Calculated properties

According to HSE06 (relaxed in HSE06), interstitial O in amorphous In-Ga-Zn oxide (In:Ga:Zn = 1:3:6) (at a site where it rests at charge 0 as a peroxide ion, with O bonded to Ga at 1.88 Å, Zn at 2.04 Å, and O bonded to Ga at 1.99 Å, Zn at 2.00 Å) (remark: a learned potential made the glass; not checked against measurements, and a related check on crystals missed; one site in one model) has a (0/2-) defect level above the top of the valence band of 1.55 eV. According to ωB97M-V//ωB97X-D3(BJ), gaseous BCl2(NHtBu) (name: (tert-butylamino)dichloroborane) (remark: the ion is at best metastable) has an rms radius of the added electron's orbital at the anion equilibrium geometry of 2.0 Å.